Co4N (P-43m); revTPSS; net spin moment: 0.93 Bohr magnetons per atom
VO2(B); LDA; net spin moment: 0.32 Bohr magnetons per atom
Co-Pd-Ni compound Co2PdNi2 (R-3m), under an applied pressure of 5 GPa; PBEsol; net spin moment: 1.03 Bohr magnetons per atom
PFeO3 (P4mm), under an applied pressure of 5 GPa; LDA+U; net spin moment: 1.00 Bohr magnetons per atom
Fe2AsI, sheet; rVV10; net spin moment: 1.27 Bohr magnetons per atom
niobium vanadium nitride Nb4VN5 (I4/mmm), +2% equibiaxial strain in (100); PBEsol; net spin moment: 0.13 Bohr magnetons per atom
TiVFe2 (P4/mmm), +3.6% uniaxial strain along [001], other dimensions held; LDA; net spin moment: 0.15 Bohr magnetons per atom
vanadium tin telluride VSnTe4 (P3m1); r²SCAN; net spin moment: 0.27 Bohr magnetons per atom
Co-Pt-Al compound CoPt2Al (P3m1), under an applied pressure of 10 GPa; r²SCAN; net spin moment: 0.43 Bohr magnetons per atom
Co-Ag-Cu compound CoAgCu2 (C2/m), (001) biaxial strain, ε∥ = +3%, ε⊥ = 0; PBE; net spin moment: 0.42 Bohr magnetons per atom
MnRhAsBi (P3m1); PBE; net spin moment: 1.02 Bohr magnetons per atom
CuVI2F (P2/m), cell parameters taken from VCuBr2F; LDA; net spin moment: 0.00 Bohr magnetons per atom
cobalt oxide CoO2, isolated sheet, uniaxially strained in-plane by +3.2%, normal to a shortest lattice vector; PBEsol; net spin moment: 0.33 Bohr magnetons per atom
B2 ZrCu, +1.5% equibiaxial strain in (111); PBE (remark: doubtful); net spin moment: 0.20 Bohr magnetons per atom
barium strontium ruthenium oxide BaSr2Ru3O9 (P4/mmm), uniaxial strain ∥ [100]: -2%; PBE; net spin moment: 0.36 Bohr magnetons per atom
potassium manganese oxide K6MnO4 (P6_3mc); PBEsol; net spin moment: 0.45 Bohr magnetons per atom
Ti-Co-Al compound TiCoAl2 (I4/mmm); WC; net spin moment: 0.33 Bohr magnetons per atom
sodium iron nickel oxide Na4FeNi2O6 (C2/m); r²SCAN; net spin moment: 0.31 Bohr magnetons per atom
iron cobalt oxide Fe3Co3O8 (R-3m); PBE+U; net spin moment: 0.64 Bohr magnetons per atom
chromium tantalum oxide CrTaO4 (I4_1md), +2% equibiaxial strain in (001); PBEsol; net spin moment: 0.50 Bohr magnetons per atom
strontium iron antimonide SrFe4Sb12 (Im-3); PBE; net spin moment: 0.12 Bohr magnetons per atom
magnesium cadmium cobalt oxide MgCd2CoO4 (Cm), uniaxial strain ∥ [001]: -4.5%; optB86b-vdW+U; net spin moment: 0.00 Bohr magnetons per atom
PdCuTi4 (P4/mmm); vdW-DF; net spin moment: 0.30 Bohr magnetons per atom
FeCo2Ni (P4/mmm); PBE; net spin moment: 1.61 Bohr magnetons per atom